{"compound": "amorphous In-Zn oxide (In:Zn = 2:1)", "system": "In atom (neighbours O at 2.10, 2.12, 2.17 and 2.32 Å; H at 1.77 Å; nearest metal In at 2.98 Å; 1.77 Å from the defect) at an O vacancy with one H 2.8 Å away (charge -1; as H on metal; the missing O was bonded to 3 In; the metals nearest to the vacant site are In at 1.4 Å, Zn at 2.0 Å, Zn at 2.4 Å, In at 2.5 Å and Zn at 3.2 Å)", "method": "LAK on r2SCAN geometries", "remark": "such values missed their lab check, which had only other elements; a learned potential made the glass; the structure isn't a minimum in HSE06; it may ionize in a larger cell; metals trap two of the electrons, and in HSE06 such forms are almost never as stable as charge +1", "nuclear quadrupole interaction constant C_Q(¹¹⁵In) [MHz]": -344, "EFG asymmetry parameter η": 0.04}
{"compound": "amorphous In-Ga-O with In:Ga = 2:1", "system": "In atom (bonded to 6 O; to 5 O without the defect; 2.75 Å from the defect) at interstitial H (charge -1; as a hydroxyl; nearest metals In at 2.5 Å, In at 2.7 Å, In at 2.7 Å, In at 2.7 Å and In at 2.8 Å)", "method": "DFT-r2SCAN", "remark": "such values missed their lab check, which had only other elements; a learned potential made the glass; metals trap two of the electrons, and in HSE06 such forms are almost never as stable as charge +1; includes a lasting rearrangement of the glass", "nuclear quadrupole interaction constant C_Q(¹¹⁵In) [MHz]": -82, "EFG asymmetry parameter η": 0.65}
{"compound": "non-crystalline In–Ga–Zn oxide with [In]:[Ga]:[Zn] = 3:2:1", "system": "In atom (bonded to 6 O at 2.11 to 2.56 Å), quenched sample no. 3, free of defects", "method": "LAK on r2SCAN geometries", "remark": "such values missed their lab check, which had only other elements; a learned potential made the glass", "nuclear quadrupole interaction constant C_Q(¹¹⁵In) [MHz]": 97}
{"compound": "amorphous In-Ga-Zn oxide (In:Ga:Zn = 2:1:3)", "system": "In atom (bonded to 5 O and 1 H; to 6 O without the defect; 2.19 Å from the defect) at an O vacancy holding one H (charge -1; as H on metal; the missing O was bonded to 2 In, 1 Ga and 1 Zn; nearest metals In at 2.0 Å, In at 2.2 Å, Zn at 2.5 Å, Ga at 3.0 Å and Zn at 3.1 Å)", "method": "LAK on r2SCAN geometries", "remark": "such values missed their lab check, which had only other elements; a learned potential made the glass; metals trap two of the electrons, and in HSE06 such forms are almost never as stable as charge +1", "nuclear quadrupole interaction constant C_Q(¹¹⁵In) [MHz]": 210}
{"compound": "non-crystalline In–Ga–Zn oxide with [In]:[Ga]:[Zn] = 2:3:1", "system": "In atom (neighbours O at 2.07, 2.19, 2.24, 2.29, 2.48 and 2.63 Å; H at 1.91 Å; nearest metal Ga at 3.20 Å; 1.91 Å from the defect) at an O vacancy holding one H (charge +1; as H on metal; the missing O was bonded to 3 In and 1 Ga; nearest metals In at 2.3 Å, In at 2.4 Å, Ga at 2.4 Å, In at 2.5 Å and Ga at 2.8 Å)", "method": "HSE06 on r2SCAN geometries", "remark": "such values missed their lab check, which had only other elements; a learned potential made the glass; the sign means little, as η is near 1", "nuclear quadrupole interaction constant C_Q(¹¹⁵In) [MHz]": -220, "EFG asymmetry parameter η": 0.91}
{"compound": "non-crystalline In–Ga–Zn oxide with [In]:[Ga]:[Zn] = 1:2:1", "system": "In atom (with a share of the trapped electrons; neighbours O at 2.10, 2.10, 2.44 and 2.47 Å; nearest metal Ga at 2.66 Å; 1.86 Å from the defect) at an O vacancy (charge 0; the missing O was bonded to 1 In and 2 Ga; nearest metals Ga at 1.6 Å, In at 1.9 Å, Ga at 2.4 Å, Zn at 2.8 Å and In at 3.6 Å)", "method": "DFT-r2SCAN", "remark": "such values missed their lab check, which had only other elements; a learned potential made the glass", "nuclear quadrupole interaction constant C_Q(¹¹⁵In) [MHz]": 338, "EFG asymmetry parameter η": 0.83}
{"compound": "amorphous In-Ga oxide (In:Ga = 3:1)", "system": "In atom (bonded to 5 O; to 6 O without the defect; 2.72 Å from the defect) at interstitial H (charge -1; as a hydroxyl; nearest metals Ga at 2.3 Å, In at 2.7 Å, In at 2.8 Å, In at 2.9 Å and In at 3.1 Å)", "method": "DFT-r2SCAN", "remark": "such values missed their lab check, which had only other elements; a learned potential made the glass; metals trap two of the electrons, and in HSE06 such forms are almost never as stable as charge +1; includes a lasting rearrangement of the glass", "nuclear quadrupole interaction constant C_Q(¹¹⁵In) [MHz]": 226, "EFG asymmetry parameter η": 0.66}
{"compound": "amorphous In-Zn-O with In:Zn = 5:1", "system": "In atom (bonded to 6 O; 2.61 Å from the defect) at interstitial H (charge +1; as a hydroxyl; nearest metals In at 2.6 Å, In at 2.7 Å, In at 2.8 Å, In at 2.9 Å and In at 3.0 Å)", "method": "DFT-r2SCAN", "remark": "such values missed their lab check, which had only other elements; a learned potential made the glass", "nuclear quadrupole interaction constant C_Q(¹¹⁵In) [MHz]": 244, "EFG asymmetry parameter η": 0.66}